Simulation summary

Crystal & Space group & System & Functional & Remark & Result \\
\hline
I$_2$KTl & R$\bar{3}$m, rhombohedral & $\mathrm{Cd_{Tl}}$, on 1 of 7 sublattice sites & LDA & - & net magnetic moment of the simulation cell (spin only) 1 μB; maximum atom-resolved spin moment 0.636 μB \\
BaHf$_2$O$_5$ & C2/m, monoclinic & $\mathrm{H_{O}}$ (site 5 of 8), on 1 of 30 sublattice sites & HSE06 & doubtful & net magnetic moment of the simulation cell (spin only) 0.000 μB; maximum atom-resolved spin moment 0.000 μB \\
ilmenite O$_3$SnZn & - & $\mathrm{Au_{Zn}}$, on 1 of 8 sublattice sites & PBEsol & - & net magnetic moment of the simulation cell (spin only) 0.926 μB; maximum atom-resolved spin moment 0.406 μB \\
Fe$_3$Si & Fm$\bar{3}$m, cubic & $\mathrm{Be_{Si}}$, on 1 of 8 sublattice sites & r2SCAN & doubtful & net magnetic moment of the simulation cell (spin only) 53.08 μB \\
KTl & Cmce, orthorhombic & $\mathrm{v_{K}}^{0}$ (next to 4 K and 6 Tl), supercell of 24 atoms & LDA & doubtful: the moment doesn't fit the electron count, so bands are partly filled on this k-mesh & net magnetic moment of the simulation cell (spin only) 0.579 μB; maximum atom-resolved spin moment 0.072 μB \\
BNa$_3$S$_3$ & C2/c, monoclinic & $\mathrm{P_{S}}$ (site 2 of 2), on 1 of 12 sublattice sites & PBEsol & - & net magnetic moment of the simulation cell (spin only) 1 μB; maximum atom-resolved spin moment 0.244 μB \\
KNbO$_3$ & P4mm, tetragonal & $\mathrm{C_{O}}$ (next to 1 Nb), on 1 of 18 sublattice sites & r2SCAN & - & net magnetic moment of the simulation cell (spin only) 2 μB; maximum atom-resolved spin moment 1.152 μB \\
Cl$_2$KTl & R3m, rhombohedral & $\mathrm{Ba_{K}}$, on 1 of 7 sublattice sites & PBEsol & - & net magnetic moment of the simulation cell (spin only) 1 μB; maximum atom-resolved spin moment 0.120 μB \\
KRhSe2 & R3m & Mn substituting for Rh, 25% Mn & r2SCAN & - & net magnetic moment of the simulation cell (spin only) 4 μB; maximum atom-resolved spin moment 4.106 μB \\
ε-In$_2$S$_3$ & - & $\mathrm{Pd_{In}}$, on 1 of 12 sublattice sites & MGGAC & - & net magnetic moment of the simulation cell (spin only) 0.987 μB; maximum atom-resolved spin moment 0.582 μB \\
LiMoS$_2$ & P$\bar{1}$, triclinic & $\mathrm{Mo_{Li}}^{0}$ (site 1 of 2), supercell of 32 atoms & r2SCAN+rVV10 & - & net magnetic moment of the simulation cell (spin only) 1 μB; maximum atom-resolved spin moment 0.693 μB \\
LaOH & R-3m & neutral La vacancy, 24-atom cell & MVS & - & net magnetic moment of the simulation cell (spin only) 1.002 μB; maximum atom-resolved spin moment 0.048 μB \\